First-principles data

Within LDA, the (001) surface of NbW2Si6 (C2/m) (18.1 Å film) is found to have a work function of 4.28 eV.
Within r2SCAN+D3(BJ), the (100) surface of carborundum (C2/m, No. 12) (5.0-Å-thick slab) is found to have a work function of 4.49 eV. As measured, SiC (4H, P63mc) has a work function of 4.5 eV.
A film with its surfaces parallel to the (110) planes of AlCu (approximately 14 Å thick) was studied in LDA, where its work function equals 4.68 eV.
The (100) surface of FeB-type hafnium monosilicide (3.4-Å-thick slab) was studied in PBE, where its work function equals 3.12 eV.
Within PBEsol, a (110) film of InTe (about 13 Å thick, with Ga for the outermost In) is found to have a work function of 4.53 eV.
Within PW91, the (001) surface of elemental rhodium (9.6-Å-thick slab) is found to have a work function of 5.12 eV. When Rh (Fm-3m) is measured, the work function is 5.03 eV (photoelectric).
Within rev-vdW-DF2, an atomically thin sheet of ScGe2SbSe5 (P3m1, No. 156) (2-layer-thick film) (remark: doubtful) is found to have a work function of 4.22 eV.
Within PBEsol, a film with its surfaces parallel to the (110) planes of TaAl (slab thickness ca. 12 Å, Miller indices {100} in the underlying cubic lattice, Si substitution at the outermost Al positions) is found to have a work function of 3.85 eV.
An atomically thin sheet of TiMoSe4 (Pmma, No. 51) (2-layer-thick film) was studied in LDA, where its work function equals 5.79 eV.
The (100) surface of Sc2In2AlN5 (C2/m, No. 12) (9.1-Å-thick slab) was studied in PBEsol, where its work function equals 5.06 eV.
Within HSE06, the (11-20) surface of SrGe2 (P-3m1) (6.2 Å film) (remark: doubtful: the k-mesh, or the interpolation on it, may be too coarse) is found to have a work function of 3.52 eV.
The (110) surface of CoNiGeSi (Pmm2, No. 25) (6.7-Å-thick slab) was studied in PBEsol (remark: doubtful: the cell's symmetry or starting geometry may have kept it from a lower structure), where its work function equals 4.80 eV.
Within PBEsol, the (100) surface of Co2ZrSi2 (I4/mmm, No. 139) (3.7-Å-thick slab) is found to have a work function of 4.68 eV.
An atomically thin sheet of NbWS2Te2 was studied in PBEsol+SOC (remark: doubtful), where its work function equals 5.55 eV.
Within r2SCAN, the (100) surface of BaPtSi3 (I4mm, No. 107) (6.6-Å-thick slab) is found to have a work function of 3.70 eV.
The (100) surface of NbWO4 (Cmmm, No. 65) (3.5-Å-thick slab) was studied in r2SCAN, where its work function equals 6.13 eV.
Within PBEsol, a (100) film of Fe2Ni3 (about 7 Å thick ({211} on the underlying cubic axes), with Pd for the outermost Fe) is found to have a work function of 4.82 eV.
Within PBE, the (100) surface of LaSbOSe2 (P4/nmm, No. 129) (6.1-Å-thick slab) is found to have a work function of 3.99 eV.
Within r2SCAN, the (100) surface of Y2Sc2InN5 (C2/m, No. 12) (9.5-Å-thick slab) is found to have a work function of 3.40 eV.
Within HSE06, Sb on the Ge site in a sheet of germanium(II) telluride (Sb doping level: 25%) (remark: doubtful: the k-mesh, or the interpolation on it, may be too coarse) is found to have a work function of 3.73 eV.
Within PBE, the (100) surface of FeB-type titanium monosilicide (9.8-Å-thick slab) is found to have a work function of 2.98 eV.
Within HSE06, an atomically thin sheet of GaNbS2Se2 (Pm, No. 6) (1L) (remark: doubtful) is found to have a work function of 5.56 eV.
The (110) surface of TiNbRu2 (P4/mmm, No. 123) (4.4-Å-thick slab) was studied in LDA, where its work function equals 4.23 eV.
The (110) surface of half-Heusler NiMnSb (8.2-Å-thick slab) was studied in r2SCAN, where its work function equals 4.47 eV.
Within PBEsol, the (010) surface of Ta2VC3 (Immm, No. 71) (6.5-Å-thick slab) is found to have a work function of 3.73 eV.
Within PBEsol, a (110) film of Cu (about 9 Å thick, with Au for the outermost Cu) is found to have a work function of 4.91 eV.
The (11-20) surface of Ge3C (P3m1, No. 156) (3.6-Å-thick slab) was studied in PBE, where its work function equals 4.27 eV.
A (100) film of CoCuAl (about 7 Å thick) was studied in PBEsol (remark: doubtful), where its work function equals 4.42 eV.
Within PBE, the (11-20) surface of TaNbC2 (P-6m2) (9.1 Å film) is found to have a work function of 3.90 eV.
The (010) surface of PtPdGeSi (Pmc21) (18.3 Å film) was studied in MS2, where its work function equals 4.27 eV.
The (110) surface of β1-NiZn (11.5-Å-thick slab) was studied in PBE+D2, where its work function equals 4.48 eV.
Within PBEsol, the (001) surface of CoCu (P2/m, No. 10) (12.1-Å-thick slab) is found to have a work function of 5.05 eV.